Relaxed structures from a DFT study of the gas-phase addition Mo((CH3)3CN)2Cl2 + H2O → Mo((CH3)3CNH)((CH3)3CN)(OH)Cl2

They can include metastable forms and fragments. Learned potentials proposed many of the starting structures.

A free molecule (8 C, 2 Cl, 20 H, 1 Mo, 2 N and 1 O atoms, singlet), relaxed in ωB97X-D3(BJ):
34
pbc="F F F"
Mo 0.651 0.381 -0.241
C -0.055 -3.304 -1.58
H -0.935 -3.681 -1.033
H -0.402 -2.623 -2.371
H 0.451 -4.164 -2.045
C 0.902 -2.573 -0.632
C 1.347 -3.472 0.528
H 1.999 -2.913 1.216
H 1.899 -4.344 0.144
H 0.477 -3.842 1.094
C 2.12 -2.045 -1.396
H 1.813 -1.401 -2.235
H 2.692 -2.886 -1.814
H 2.795 -1.48 -0.733
N 0.186 -1.426 -0.05
H -0.654 -1.688 0.452
C -2.779 2.156 0.608
H -2.89 1.974 -0.472
H -3.174 1.286 1.154
H -3.373 3.041 0.881
C -1.305 2.392 0.959
C -1.095 2.544 2.47
H -1.493 1.671 3.009
H -1.617 3.446 2.826
H -0.024 2.637 2.702
C -0.734 3.588 0.191
H -1.263 4.51 0.478
H 0.337 3.711 0.413
H -0.85 3.436 -0.893
N -0.578 1.199 0.556
Cl 2.251 0.392 1.48
Cl -0.406 0.476 -2.411
O 1.971 1.399 -1.171
H 1.738 1.599 -2.086

The reactants' complex (8 C, 2 Cl, 20 H, 1 Mo, 2 N and 1 O atoms, singlet), relaxed in ωB97X-D3(BJ):
34
pbc="F F F"
Mo -0.812 -1.415 -0.513
C -2.523 1.84 -1.639
H -2.824 2.897 -1.705
H -3.416 1.231 -1.43
H -2.109 1.527 -2.61
C -1.479 1.649 -0.529
C -2.075 1.98 0.846
H -2.931 1.323 1.061
H -1.327 1.838 1.64
H -2.415 3.027 0.864
C -0.231 2.494 -0.814
H 0.225 2.195 -1.77
H -0.503 3.559 -0.874
H 0.517 2.374 -0.016
N -1.117 0.252 -0.507
C 1.436 -0.082 1.906
H 2.303 0.397 2.388
H 0.88 -0.654 2.664
H 0.773 0.701 1.514
C 1.9 -1.005 0.774
C 2.617 -0.218 -0.329
H 1.956 0.559 -0.738
H 2.909 -0.888 -1.151
H 3.523 0.263 0.074
C 2.803 -2.119 1.321
H 3.708 -1.689 1.778
H 3.107 -2.799 0.511
H 2.27 -2.706 2.084
N 0.734 -1.644 0.182
Cl -0.549 -1.624 -2.854
Cl -2.393 -1.962 1.159
O -1.339 -3.637 -0.942
H -2.136 -3.895 -0.456
H -1.482 -3.77 -1.891
